[PBE+D3] cubic ordered Al0.75In0.25P in P-43m: calculated maximum gap around the Fermi energy = 1.826 eV, calculated gap between the highest occupied and lowest unoccupied levels = 1.826 eV
[PBE+D3(BJ)] trigonal ordered W0.5Mo0.5Se1.5Te0.5 in P3m1, P dopant on a Te site (P_Te) (next to 3 W), 16.7% P substitution: lattice parameter a = 3.324 angstrom, c = 25.74 angstrom, average distance from the dopant site to its 3 nearest neighbors = 2.428 angstrom, relative change in volume per atom = -1.500 %
[r²SCAN] TaMoSe4, neutral Se-site vacancy (V_Se) (next to 2 Mo and 1 Ta) in a sheet, 36-atom supercell, referenced to the pure elements (remark: doubtful: it includes the strain energy of another functional's geometry): defect formation energy = 2.64 eV
[r²SCAN] Hf2CSn MAX phase: lattice parameter a = 3.332 angstrom, c = 14.38 angstrom [measured: a = 3.32, c = 14.388 Å]
[GGA-PBE] Li3SrGaTe4 in P-43m, neutral Ga-on-Te antisite, 36-atom cell (remark: doubtful): calculated maximum gap around the Fermi energy = 0.493 eV
[r2SCAN+D3(BJ)-ATM+SOC] 1T-HfS2 in P-3m1, Zr dopant on a Hf site (Zr_Hf), substituted fraction x = 1/9 (remark: doubtful: it includes the strain energy of another functional's geometry): substitution energy E_sub = 0.03 eV
[r²SCAN] tetragonal ordered Al0.25In0.25Ga0.5Sb in P-42m: directional harmonic mean hole mass ⟨1/m_h*⟩⁻¹ = 0.088 m_e, E_mix (ref. Al3InSb4 and InGa3Sb4, both P-43m) = 1.993 meV per atom
[r²SCAN] (0001)-oriented rhombohedral Fe3Ni2 surface in R-3m, 4.0 Å thick film: net magnetic moment μ = 2.05 Bohr magnetons per atom
[GGA-PBEsol] Mg2GeSiO6 in R3, neutral Mg vacancy (site 1 of 2), 40-atom cell: mean outward displacement of first-shell atoms from the defect site = 0.077 angstrom, maximum atomic displacement in the host lattice = 0.131 angstrom
[GGA-PBEsol] (11-20)-oriented trigonal ZrWC surface in P3m1, 7.8 Å thick film: DOS within ~0.2 eV of E_F = 0.704 states/eV per atom
[PW91] rutile (TiO2), (100) slab, 4.6 Å thick film: electron affinity = 4.80 eV [measured: TiO2 (rutile, P42/mnm): electron affinity = 4 eV (single crystal, vacuum-reduced n-type, derived using Au work function 4.9 eV, Au Schottky barrier height)]
[RPBE] Ta2AsP in Imm2: DOS within ~0.2 eV of E_F = 0.133 states/eV per atom